When Sc3Pt2Zn9 (C2/m) is calculated with HSE, the D(E) averaged from about 0.4 eV below to about 0.4 eV above EF is 0.369 states/eV per atom.
We ran r²SCAN on the (101̄1) surface plane of Ti₂Al₂BaO₈ (P3̄) (12.3-Å-thick slab) and found that its valence band maximum below the vacuum level is 6.72 eV.
When the (110) surface plane of M-TaYO₄ (4.7-Å-thick slab) is calculated with HSEsol, the E_vac − E_CBM is 1.56 eV.
When La substituting for Sr (site 1 of 2) in Sr8AuN4 (R-3m) (1 in 16) is calculated with r²SCAN, the D(E) averaged from about 0.4 eV below to about 0.4 eV above EF is 0.267 states/eV per atom.
When the (100) surface plane of Al₂AgZr₂ (P4/mbm) (16.6-Å-thick slab) is calculated with r²SCAN, the work function Φ is 3.79 eV.
We ran r2SCAN+SOC on Zn₃Hf₂ (Cmcm) and found that its D(E) averaged from about 0.2 eV below to about 0.2 eV above EF is 0.674 states/eV per atom.
When Cu₂Yb (P6₃/mmc) is calculated with r²SCAN, the lattice parameter a is 5.176 Å and the c lattice constant is 8.415 Å.
When the (110) surface plane of Mg₃Ba (Fm3̄m) (22.0-Å-thick slab) is calculated with GGA-PBEsol, the calculated VBM–CBM gap is 0.00 eV.
When α-B is calculated with PBE0, the calculated largest spacing between adjacent energy levels near the Fermi level is 2.716 eV and the calculated energy separation between the highest filled and lowest empty states is 2.716 eV. Measurements on B (β, R-3m) find a band gap of 1.5 eV (300 K).
We ran r2SCAN+SOC on Al₂RhLa (Cmcm) and found that its ΔEf is -0.84 eV atom⁻¹.
We ran HSE on SrFeO2Cl (C2/m) (remark: not the ground state) and found that its ΔEf is -2.29 eV atom⁻¹.
When the (100) surface plane of AgLuTe₂ (P4̄2₁m) (10.3-Å-thick slab) is calculated with r2SCAN+D3(BJ)-ATM+SOC (remark: doubtful: it includes the strain energy of another functional's geometry), the surface energy is 0.61 J m-2.
When HfZrBi (I4mm) is calculated with GGA-PBEsol, the θD from the mean sound velocity is 258.6 K.
We ran GGA-PBEsol on the (100) surface of PdAg3 (Pmmn) (9.3 Å film) and found that its surface energy is 1.15 J m-2.
We ran HSE on Cd at the Al position in Al₂Sr₃Si₂ (C2/m) (substituted fraction x = 1/10) and found that its ΔE_sub is 0.31 eV.
We ran HSE on the (101) surface plane of Al₃CuCo₂ (P4/mmm) (10.8-Å-thick slab) (remark: doubtful: it includes the strain energy of another functional's geometry) and found that its surface energy is 2.46 J m-2.
We ran GGA-PBEsol on In at the Cd position (site 1 of 3) in ZnCd₃Mg₂S₆ (P3m1) (substituted fraction x = 1/12) and found that its ΔE_sub is 1.05 eV.
When Au₃SnNb₈C₄ (Imm2) is calculated with GGA-PBEsol, the D(E) averaged from about 0.4 eV below to about 0.4 eV above EF is 0.453 states/eV per atom, the max. Γ phonon freq. (computed cell) is 674.0 cm^-1 and the enthalpy of mixing ΔH_mix from the P63/mmc end members Nb₂AuC and Nb₂SnC is -26.41 meV atom⁻¹.
We ran HSE on L12 Pt3In (Pm-3m) and found that its D(E) averaged from about 0.4 eV below to about 0.4 eV above EF is 0.572 states/eV per atom.
We ran r2SCAN+SOC on neutral Ca on the Pt site (4-fold site) in Pt₃RhCa₂Si₄ (P4̄m2) (relative to the pure elements, supercell of 40 atoms) (remark: doubtful: it includes the strain energy of another functional's geometry) and found that its ΔEf is 3.52 eV.
We ran PET-OMat-S (machine-learned potential) on Zn₅Ir₂La₅ (C2/m) and found that its incompressibility is 54 GPa.
We ran PET-OMAD-S (machine-learned potential) on a neutral vacancy on the Ba sublattice in Mg₂BaP₂ (I4/mmm) (relative to the pure elements, supercell of 45 atoms) and found that its ΔEf is 4.04 eV.
When the (001) surface plane of CuNi₂ (I4₁/amd) (10.5-Å-thick slab) is calculated with HSE (remark: doubtful), the spin polarization near EF is 30.16 %.
When Y at the Ba position (8-fold site) in Ni₅Ba₆O₁₅ (R32) (substituted fraction x = 1/6) is calculated with MS1, the total spin moment per cell is 3 Bohr magnetons and the maximum site-projected spin moment is 0.865 Bohr magnetons.